First-principles data

| compound | case | method | remark | result |
|---|---|---|---|---|
| gas-phase reaction CH3C(CH2)NC(CH3)NCCH2 → CH3C(CH2)NCCH3 + CH2CN | - | a collision-limit estimate on ωB97M(2)//PBE0-D3(BJ) with Lindemann falloff | not checked against measurements | log10(k_max / s⁻¹) at 300 °C in 100 Pa N₂, with k_max an upper bound on the rate constant -1.8 |
| gas-phase dissociative electron attachment e⁻ + In(hmds) → In + hmds⁻ | hmds: bis(trimethylsilyl)amido | B2GP-PLYP-D3(BJ)//ωB97X-D3(BJ) | not checked against measurements | thermodynamic threshold energy at 0 K 1.11 eV |
| gaseous Se(NHMe)2⁺ | doublet, cation of: bis(methylamido)selenium | ωB97X-D3(BJ) | - | Se Hirshfeld charge 0.49 e; least positive Hirshfeld charge on one methylamido ligand 0.15 e; most positive Hirshfeld charge on one methylamido ligand 0.35 e; spin population (Hirshfeld) of the selenium atom 0.48; lowest Hirshfeld spin population on one methylamido ligand 0.04; highest Hirshfeld spin population on one methylamido ligand 0.49 |
| polar orthorhombic ZrO₂ (space group 29) with cation-site Mg at 6.25% and compensating O vacancies on 3.12% of the O sublattice | fully relaxed Zr₃₀Mg₂O₆₂ supercell, one special quasi-random structure | r²SCAN+rVV10 | - | effective CN of Mg 5.4; mean bond length of magnesium atoms 2.093 Å; effective CN of Zr 6.5; mean bond length of zirconium atoms 2.138 Å; effective CN of O 3.4; mean bond length of oxygen atoms 2.136 Å |
| tetragonal (P42/nmc) HfO2 with Sn on 3.12% of the cation sites and uncompensated vacancies on 3.12% of the O sites | stress-free, one quasi-random Hf31SnO62 cell | DFT-HSE06 | not checked against measurements; the tetragonal cell is distorted, and is tetragonal only on average | shortest axis of the pseudocubic unit cell 5.064 Å; pseudocubic lattice parameter bpc, with apc ≤ bpc ≤ cpc 5.092 Å; longest pseudocubic axis 5.204 Å |
| gaseous SbF2Cl⁺ | doublet, cation of: chlorodifluoroantimony | ωB97X-D3(BJ) | - | harmonic vibrational frequency of mode 1 of 6 (ascending order) 133 cm^-1; harmonic vibrational frequency of mode 2 of 6 (ascending order) 166 cm^-1; harmonic vibrational frequency of mode 3 of 6 (ascending order) 197 cm^-1; harmonic vibrational frequency of mode 4 of 6 (ascending order) 405 cm^-1; harmonic vibrational frequency of mode 5 of 6 (ascending order) 715 cm^-1; harmonic vibrational frequency of mode 6 of 6 (ascending order) 722 cm^-1 |
| clean Al(111) | surface Al atom (bonded to 9 Al, and to Hf of the adsorbate; level with the adsorbate-free surface's top heavy atom; one of 3 alike) beside the adsorbed product of the step HfCl4 → HfCl3* + Cl*, surface coverage 0.91 nm⁻² | RPBE ΔSCF on r²SCAN+rVV10 geometries | its lab check passed, but had no case like this; the product may have lower forms | Al 2p3/2 core-level binding energy relative to EF (calibrated against one experimental peak) 72.48 eV; ΔEB(Al 2p3/2) relative to the substrate line -0.16 eV |
| β-Si3N4(0001) with 6.0 NH2 and 6.0 NH per nm² | band of the antisymmetric N-H stretch of hydrogen-bonded NH2 bonded to Si (one mode per cell) at the reacting site after the step N-H* + MoCl5 → N-MoCl4* + HCl, 1.5 nm² cell | DFT-PBEsol | the product may have lower forms | mean length of the bonds involved in the stretch 1.028 Å |